compound; case; method; remark; removal energy (at the easiest site found, with any ligands taken from the surface) [eV]
Si(110) with top-site H termination (one H per top Si atom) and 7.2 Cl per nm² substituted for H; removal of one surface atom as SiCl2(g), 1.25 nm² cell; RPBE//r²SCAN+rVV10; "not checked against measurements; an upper bound"; 2.21